{"compound": "ordered Na0.5Li0.5LaTi2O6", "space_group": "#139", "method": "HSE03", "remark": "doubtful: it includes the strain energy of another functional's geometry", "enthalpy of mixing ΔH_mix from the P4/mmm end members NaLaTi2O6 and LiLaTi2O6 [meV atom⁻¹]": 0.078}